* YAu₂In (#194): HSE06 (remark: doubtful: it includes the strain energy of another functional's geometry) formation energy -0.8 eV/atom
* LaPd7As2 (I4/mmm): N12 (remark: doubtful: it includes the strain energy of another functional's geometry) formation energy -0.6 eV/atom
* Ti2Co3Ni4Al5 (P4mm): HSE06 (remark: doubtful: it includes the strain energy of another functional's geometry) formation energy -0.5 eV/atom
* LaTiIr2Ga (I-4m2): r²SCAN-L (remark: doubtful: it includes the strain energy of another functional's geometry) formation energy -0.9 eV/atom
* YbAgIn2 (Cmcm): PBEsol (remark: doubtful: two programs disagree under PBEsol) formation energy -0.4 eV/atom
* V₃CrFe₁₀ (#38): r2SCAN (remark: doubtful) formation energy 0.0 eV/atom
* TaTi3Nb10Pd2 (Pmmm): PET-MAD-S 1.6 (machine-learned potential) formation energy 0.0 eV/atom
* CoAg₂Cu (#156): PBEsol formation energy 0.2 eV/atom
* Mg₂Sn₂GeO₈ (#12): rev-vdW-DF2 (remark: doubtful: it includes the strain energy of another functional's geometry) formation energy -2.1 eV/atom
* Ge₂ZrF₈ (#12): HSE06 (remark: doubtful: it includes the strain energy of another functional's geometry) formation energy -2.9 eV/atom
* GaAl3N3As (P3m1): r2SCAN formation energy -0.8 eV/atom
* HfZrSSe₃ (#8), free-standing 2D crystal, 1L: rVV10 formation energy -1.3 eV/atom